According to r²SCAN+D4, BiScO4H2 (Cm) has a magnetic moment per atom of 0.00 μB/atom.

According to HSE06, as a correction to r²SCAN+rVV10, a Bi15YO24(011) slab (Pm) (remark: from the mean of two faces 0.5 eV apart; a learned potential puts a cut that couldn't be used 0.16 J/m² lower; the crystal distorts in a learned potential) has an ionization energy I from DFT-HSE06 of 6.34 eV and an EA (HSE06, most stable surface) of 3.90 eV.

At the RPBE level, the (010) surface of NiPd2Te2 (Ibam) shows an OH adsorption energy (RPBE) of 1.34 eV.

According to DFT-r2SCAN, PbSr3S4 (R-3m) has a ΔHf of -2.01 eV atom⁻¹.

At the DFT-HSE06 level, Si3N4 (C2/m) shows a calculated electronic band gap of 4.73 eV. In experiments on Si3N4 (amorphous), the band gap is 5.0 eV (approximate value).

According to DFT-r2SCAN, an Al2VTi(213) slab (I4/mmm) has a surface energy per unit area of 1.98 J m-2.

According to r²SCAN+rVV10, Ge2AsTe3 (Immm) has a rigidity modulus of 22 GPa and a modulus of elasticity in tension of 60 GPa.

According to r²SCAN+rVV10, Cu10Li12Te11 (C2) has a ΔHf of -0.64 eV atom⁻¹.

According to DFT-HSE06, AlZnBO4 (Pnma) has a calculated electronic band gap of 6.33 eV.

According to r²SCAN+U, LiMn4P3O12 (Pnma) has a max. atomic moment of 4.20 μ_B, a magnetisation μ0M of 0.00 T and an energy gain of the FM state over the most stable alternative spin configuration of -14 meV per magnetic atom.

According to DFT (LDA), CdS2 in the pyrite structure has a ΔHf of -0.39 eV atom⁻¹.

At the r²SCAN+rVV10 level, Nb2CoS6 (P-3m1) (remark: the magnetic order is undecided) shows a max. atomic moment of 0.41 μ_B, a magnetisation μ0M of 0.00 T, an absolute spin polarisation at the Fermi level of 0.00 % and an energy gain of the FM state over the most stable alternative spin configuration of -1 meV per magnetic atom.

At the RPA, on RPBE's structures level, the (0001) surface of Rh6Pt3Sn (R-3m) (sites: 2) shows an E_ads^RPA(CO) of -0.83 eV.

At the DFT-r2SCAN level, PrB2C2 (P4/mbm) shows a bulk modulus B of 175 GPa.

According to DFT-r2SCAN, IrLaSe3 (Pnma) has a calculated smallest valence-to-conduction band separation at the same k-point of 0.78 eV.

At the DFT-HSE06 level, GaInO3 (R-3) shows a magnetic moment per atom of 0.00 μB/atom.

According to r²SCANh, Cd7Mg23CuTlS32 (Cm) has a magnetic moment per atom of 0.00 μB/atom.

According to DFT-r2SCAN, PtCuO2 (Pmna) has a magnetic moment per atom of 0.00 μB/atom.

According to DFT-HSE06, Ga9Li7S16 (P1) has a calculated electronic band gap of 2.36 eV.

At the HSE06+D3 level, In2Te5 (Cc) shows a magnetic moment per atom of 0.00 μB/atom.

According to DFT-HSE06, Ta3NdO9 (Pmc21) (remark: 4f levels left out) has a calculated band gap with SOC of 4.00 eV.

At the DFT-r2SCAN level, OsAsP (Pmn21) shows a density ρ of 10.31 g/cm^3, a signed distance to the hull of all other phases (positive above) of 3 meV/atom and a cohesive energy (E_coh) of 5.23 eV atom⁻¹.

At the DFT-HSE06 level, Sr23Si8XeO40 (P4) shows a calculated smallest valence-to-conduction band separation at the same k-point of 3.56 eV.

According to r²SCAN+rVV10, In4SbAsP2 (C2) has a rigidity modulus of 29 GPa and a modulus of elasticity in tension of 76 GPa.